Computed values

Within r²SCAN, Y6Cu2Al (Immm) is found to have a bare conduction-electron plasma energy E_p of 1.86 eV, a lowest principal unscreened plasma frequency of 1.75 eV, a lowest plasmon energy ħω_pl of 12.62 eV, a −ε_1/ε_2 at 633 nm of 0.36, an α_s (opaque sample) of 42 % and a VLT (10 nm film) of 33 %.
Mn7FeO10Cl3 (Fm-3m, no. 225) was studied in HSE06, where its largest absolute integrated magnetization in any Mn atomic sphere equals 4.52 Bohr magnetons and its largest absolute integrated magnetization in any Fe atomic sphere equals 4.08 Bohr magnetons.
Within r²SCAN, Sr2InReO6 (P21/c) is found to have an electron DOS mass m_de of 1.8 m_0, a N_c at 300 K of 5.8e+19 per cm³, a ΔE to next CB (same spin) of 0.13 eV, a ΔE from CBM to opposite-spin CBM of 0.80 eV, a hole effective mass m_h* of 3.0 m_0 and a valence-band density-of-states effective mass of 2.6 m_0.
Within r²SCAN, NbRhIr4 (Cmmm, no. 65) is found to have a hyperbolic bandwidth of 0.00 eV and an average interband ε₂ between 800 and 2500 nm of 69.